formula, space group, case, method, remark, result
"model SiOCH: methylated a-SiO₂, 2.8 Si-CH₃ nm⁻², 1.4 OH nm⁻²", -, "tris(dimethylamino)silane adsorbed, 1.45 nm² cell", r²SCAN+rVV10, one patch of a glass that a learned potential made; the slab may have a lower form, "dipole moment change per cell upon adsorption (positive end outward = positive) 0.25 e Å; ZPE correction to E_ads 0.05 eV; entropy change on adsorption (harmonic approximation, 250 °C, 1 bar) -201 J/(mol K)"
an O vacancy near the interface of amorphous HfO2 on amorphous In3GaZn2O8, -, "1.1 Å into the amorphous HfO2 from interface 1, at a site bonded to 2 Hf + 1 Zn", HSE06, one site in one model, net spin magnetic moment in charge state +2 0.00 μ_B; shortest Zn-Hf distance across the vacancy in charge state +2 3.01 Å
gas-phase reaction InH3(SMe2) → InH3 + Me2S, -, -, ωB97M(2)//PBE0-D3(BJ), this method missed its lab check, ΔH_diss(298 K) of the bond 66.4 kJ mol⁻¹
previously bare (111) facet of bixbyite-phase In₂O₃ on which O atoms at an areal density of 6.8 nm⁻² have each been replaced with 2 F, -, "reaction O(surface) + F2(g) → 2 F(surface) + 1/2 O2(g), 1.78 nm² cell", rev-vdW-DF2//r²SCAN+rVV10, "not checked against measurements; a rebuilt layer, which a real surface needn't reach", "cumulative average reaction energy up to this coverage, starting from zero -4.34 eV"
amorphous Al₂O₃ with 7.2 OH/nm², -, "full inhibitor layer of benzenethiol (bound by PhSH + OH* → C6H5S* + H2O), 1.11 nm² cell, 2.7 molecules per nm²", r²SCAN+rVV10, this method missed its lab check on layers' densities and losses; one patch of a glass that a learned potential made; the full layer is unfavourable at 200 °C and 100 Pa; the slab has a lower form, average reaction energy per molecule 0.03 eV; reaction energy for returning the most weakly bound molecule to the layer 0.30 eV
bare Cu(111) surface, -, "reaction [C6H6N]* + TaCl5 → Cl* + [C6H6N]TaCl4 at a full inhibitor layer of aniline (bound by aniline → C6H6N* + ½ H2; 5.4 per nm²), less one molecule per cell,, 1.48 nm² cell, gas at 10 Pa", transition-state theory on r²SCAN+rVV10, not checked against measurements; a higher saddle may lie on the way; a lower path may exist; an unconfirmed saddle; with estimated vibrations, Arrhenius activation energy for reaction from the adsorbed state (400 °C) 2.14 eV; log10 of the frequency factor for reaction of the adsorbed molecule in s⁻¹ at 400 °C 12.8; log10 of the rate constant from the adsorbed state in s⁻¹ at 400 °C -3.2; log10 of the reaction probability per surface collision at 400 °C -17.5
monoclinic ZrO₂, No. 14, "Si substituting for Zr (Si_Zr), charge +1, spin 1/2, about C1 symmetry, nucleus: O with 3 Zr at 2.07 to 2.18 Å and 1 O at 2.38 Å, 2.38 Å from the atom with the most spin", HSE06, -, smallest-magnitude principal value of the ¹⁷O hyperfine tensor -6.82 MHz; principal component of A(¹⁷O) with the second-largest magnitude -7.51 MHz; principal component of A(¹⁷O) with the largest absolute value -86.7 MHz; A_iso^core(¹⁷O) 22.5 MHz
gas-phase dissociative ionization e⁻ + SnH2(iPr) → SnH(iPr) + H⁺ + 2 e⁻, -, -, ωB97M-V//ωB97X-D3(BJ), not checked against measurements, thermochemical threshold E_th(0 K) 15.49 eV